Compound & System & Theory & Remark & Result \\
\hline
one H2 molecule on free-standing monolayer 1H-WS2 with two S vacancies, one in each face and as close as they can be & - & r²SCAN+rVV10 & r2SCAN+rVV10 missed its lab check on the few such cases measured; one such state, which may not be the lowest & energy relative to the free gas (dissociated and chemisorbed) -0.39 eV \\
Si–N bond cleavage in Si(NH$_2$)$_3$-NHSiF$_3$ (silicon nitride cluster model) via acid hydrolysis with aqueous H$_3$O⁺ & 3 further explicit waters, etchant at 1 mol/L, associative path & r²SCAN-D4/SMD//B3LYP-D4 & this method missed its lab check; probably overstates the barrier, as another protonated group would leave first; ωB97M-V's Si-N barriers are far below those from measured etch rates & Gibbs energy of activation at 25 °C taken as the largest increase from the reactants or any preceding minimum 99.5 kJ mol⁻¹; log10 of the pseudo-first-order Eyring rate constant per bond in s⁻¹ at 25 °C and 1 mol/L etchant -4.6 \\